First-principles data

Formula  Space group  Case  Theory  Remark  Result
O$_7$Y$_2$Zr$_2$  Ama2, no. 40  -  HSE06, of the electrons alone, at long wavelengths  -  double refraction 0.046; refraction index 2.025
YInAs2  P3m1  -  hybrid DFT (HSE06)  -  calculated direct band gap 0.90 eV; bandgap calculated with spin–orbit coupling (SOC) 0.80 eV
Bi$_2$MnZr$_6$  P$\bar{6}$2m, no. 189  -  DFT (r2SCAN)  -  density 8.30 g cm⁻³; formation energy with respect to competing phases -25 meV/atom; crystal binding energy relative to isolated atoms 5.00 eV atom⁻¹; electronic density of states at the Fermi level N(E$_F$) 0.55 per eV per atom
Y4CoIr3Al4  Pm  -  DFT (r2SCAN)  -  heat of formation -0.84 eV atom⁻¹
GeSe$_4$Sn$_3$  Pmc2$_1$, no. 26  -  r2SCAN+rVV10  -  mean atomic volume 26.4 Å3/atom
Ag$_3$Ir$_3$NiPt$_3$  R$\bar{3}$m, no. 166  -  DFT (r2SCAN)  -  incompressibility 206 GPa
KLa$_3$Te$_4$  R$\bar{3}$m, no. 166  -  r2SCAN+rVV10  -  incompressibility 39 GPa
BiSbY$_2$  P4/mmm, no. 123  -  DFT (r2SCAN)  -  modulus of rigidity (G) 38 GPa; elastic modulus 95 GPa
pyrochlore Eu$_2$Hf$_2$O$_7$  -  -  hybrid DFT (HSE06)  -  heat of formation -3.38 eV atom⁻¹
ZnBeSiO4  R-3  -  DFT (r2SCAN)  -  magnetic moment per atom 0.00 Bohr magnetons per atom
Al$_4$Cu$_3$PS$_6$  R3, no. 146  -  DFT (r2SCAN)  -  heat of formation -0.95 eV atom⁻¹
Ba$_2$BeO$_3$  C2/m, no. 12  -  DFT (r2SCAN)  -  heat of formation -2.78 eV atom⁻¹
Ge$_2$O$_8$TiZn$_2$  Cmc2$_1$, no. 36  -  DFT (r2SCAN)  -  density 5.55 g cm⁻³; crystal binding energy relative to isolated atoms 5.03 eV atom⁻¹
CdMgO$_{14}$Ta$_3$Tl$_3$  R$\bar{3}$m, no. 166  -  DFT (r2SCAN)  -  electronic contribution to the dielectric constant from r2SCAN 6.19
Ge$_6$SiTa$_{10}$  P$\bar{3}$1m, no. 162  (0001) surface plane  DFT (r2SCAN)  -  E$_{vac}$ − E$_F$ 4.02 eV
AlBaCu  P2$_1$3, no. 198  (111) surface plane  DFT (r2SCAN)  -  specific surface energy 0.85 J m-2
Al$_3$Eu  P6$_3$/mmc, no. 194  (10$\bar{1}$0) surface plane  DFT (r2SCAN)  -  specific surface energy 0.99 J m-2
BaSSbTh  P4/nmm, no. 129  -  DFT (LDA)  -  mean atomic volume 30.3 Å3/atom
Au$_2$Ir$_2$KOs$_2$Sc$_3$Zr$_2$  P4/mmm, no. 123  -  DFT (PBEsol)  -  heat of formation -0.63 eV atom⁻¹
ClKO$_2$Te$_2$Th$_2$  P4/nmm, no. 129  -  DFT (r2SCAN)  -  electronic contribution to the dielectric constant from r2SCAN 6.27
B$_{10}$Hf$_4$O$_2$RbSc$_2$  P3m1, no. 156  -  DFT (r2SCAN)  -  incompressibility 196 GPa
DyI$_3$O$_9$  P2$_1$/c, no. 14  -  DFT (r2SCAN)  -  incompressibility 29 GPa
Al$_{16}$Li$_{16}$Se$_{39}$Zn$_8$  P1, no. 1  -  r2SCAN+rVV10  -  incompressibility 42 GPa
Br$_5$Cu$_2$Ru  Cm, no. 8  -  revTPSS  the magnetic order is undecided  max. atomic moment 0.38 Bohr magnetons; saturation magnetisation μ_0M_s 0.04 T; magnitude of the spin polarization at the Fermi level 48 %; E(lowest non-FM order) − E(FM) 0.0 meV per magnetic atom
CsHf$_2$N$_6$Sc$_3$  P$\bar{3}$m1, no. 164  -  DFT (r2SCAN)  -  mean atomic volume 13.3 Å3/atom
Al$_2$MoO$_6$  P4$_2$/mnm, no. 136  -  hybrid DFT (HSE06)  -  calculated direct band gap 2.21 eV
In$_8$MoSb$_{16}$Sn$_3$Zn$_4$  P$\bar{4}$m2, no. 115  -  r2SCAN+rVV10  -  modulus of rigidity (G) 23 GPa; elastic modulus 60 GPa
As$_2$BeGe  I$\bar{4}$2d, no. 122  -  r2SCAN+rVV10  -  modulus of rigidity (G) 59 GPa; elastic modulus 141 GPa
beta-NOTa  P2$_1$/c, no. 14  -  DFT (r2SCAN)  -  density 10.94 g cm⁻³; formation energy with respect to competing phases -55 meV/atom; crystal binding energy relative to isolated atoms 7.34 eV atom⁻¹
Br$_4$Rb$_2$Si  P2$_1$/m, no. 11  -  DFT (r2SCAN)  -  heat of formation -1.33 eV atom⁻¹
Al$_6$NiSi$_{17}$Ti$_{12}$  Amm2, no. 38  -  DFT (PBEsol)  -  magnetic moment per atom 0.00 Bohr magnetons per atom
NaSbN2  Pna21  -  r2SCAN+rVV10  -  heat of formation 0.03 eV atom⁻¹